| formula | symmetry | case | theory | calculated band gap [eV] | expt. |
|---|---|---|---|---|---|
| Cu2ZnGeS3Te | Cm | - | HSE06 | 1.2 | - |
| AlIn4N4Sb | R3m | biaxially strained by -2% in the (0001) plane | LDA | 0.0 | - |
| SnAu5 | R32 | shear strain of +3% between the [0001] and [1-100] directions | HSE06 | 0.0 | unstrained SnAu5 (R32): band gap = 0 eV (a metal, no gap) |
| In2AlGa3Zn2 | Immm | - | PBEsol | 0.0 | - |
| Mn2MgGeO6 | R3 | - | OFR2 | 0.5 | - |
| Nb3VSe8 | P-6m2 | - | HSE06+D3(BJ) | 0.0 | - |
| TlLuSe2 | R-3m | - | HSE06 | 1.5 | - |
| GaInAg4B2S8 | C2 | - | HSE03 | 2.3 | - |
| Ti2TaSiC4 | P3m1 | -4.5% biaxial (10-10) strain at constant perpendicular cell length | HSE06 | 0.0 | - |
| SnGe4Se5 | C2/m | uniaxially strained by +0.5% along [100] | PBEsol | 0.0 | - |
| InCuLi2 | F-43m | - | PBEsol | 0.0 | - |
| SrCsCO3F | P-6m2 | biaxially strained by -3% in the (11-20) plane | GLLB-SC | 8.9 | - |
| NbWCd2N4 | P-6m2 | - | TPSS | 0.0 | - |
| MgCdC2O6 | R-3 | on the lattice of MgFeC2O6 | TASK | 5.8 | - |
| PdIrSr | Imma | - | AM05 | 0.0 | - |
| AuRhTa12Sb2 | Pmm2 | biaxially strained by +1.6% in the (001) plane | MS-B86bl | 0.0 | - |